We ran rev-vdW-DF2 on the band of the Si-H stretch of SiH bonded to three Si (one mode per cell) at the reacting site before the step SiH2Cl* → SiH* + HCl(g) (at two bonded surface atoms (Ge-SiH2Cl and Ge-H)) on Si(110) surface with all other sites capped by H (1.3 nm² per periodic cell) and found that its ω$_{harm}$ is 2058 cm^-1.
When the band of the Si-N stretch of NH2 bonded to Si (mixed with the motion of the slab's own bonds; one mode per cell) at the reacting site before the step Mo(CO)6 → Mo(CO)5* + CO on β-Si3N4(0001) with 6.0 NH2 and 6.0 NH per nm² (1.5 nm² cell) is calculated with r2SCAN+rVV10 (remark: such values missed their lab check in r2SCAN+rVV10), the ω$_{harm}$ is 837 cm^-1 and the vibrational wavenumber in the harmonic approximation with hydrogen exchanged for deuterium is 796 cm^-1.
We ran rev-vdW-DF2 on the band of the symmetric C-H stretch of CH3 bonded to C (2 modes per cell) at the reacting site after the step O-H* + Hf(MeCp)2Me(OMe) → O-Hf(MeCp)2(OMe)* + CH4 on (101) surface of α-cristobalite SiO$_2$ with 4.9 Q³ silanols/nm² (1.6 nm² per periodic cell) (remark: such values missed their lab check in r2SCAN+rVV10; the product may have lower forms) and found that its intensity-weighted centroid of the harmonic frequencies is 2940 cm^-1.
When the Ba$_{Hf}$–N$_{O}$ pair in monoclinic HfO$_2$ (charge -1, at a 3-fold site of O, C1 symmetry, local vibrational mode: the only one, mainly a stretch of O-N) is calculated with PBEsol at r2SCAN's lattice (remark: its lab check passed, but had no case like this), the harmonic vibrational wavenumber is 895 cm^-1.